Calculated properties

When the reaction MoO2Cl2(g) + 5 SiH3N(CH3)2(g) → MoSi2(s) + 5 CH3NCH2(g) + SiCl2(g) + 2 SiO(g) + 10 H2(g) is calculated with ωB97M-V with measured sublimation enthalpies and rev-vdW-DF2's formation energy of the solid (remark: this method missed its lab check), the Δ_rH(298 K) is 6.60 eV. We ran r2SCAN ΔSCF on r2SCAN+rVV10 geometries on a Cl atom (in Cl5Si2; bonded to Si, and to Cu of the surface) of reacted Si2Cl6 (split into Cl5Si2 (on Cu) and Cl (on Cu)) on bare Cu(111) (coverage 1.14 per nm²) (remark: not checked against measurements; other products may be lower) and found that its BE(Cl 2p3/2) + Φ(adsorbate-free surface) − BE(Cl 2p3/2, Cl bonded to Si in Si₂Cl₆ gas) is -1.92 eV, its initial-state contribution to the Cl 2p3/2 core-level shift relative to Cl bonded to Si in gas-phase Si₂Cl₆, with the work function of the adsorbate-free surface added is 0.35 eV and its final-state contribution to the Cl 2p3/2 core-level shift relative to Cl bonded to Si in gas-phase Si₂Cl₆, with the work function of the adsorbate-free surface added is -2.27 eV.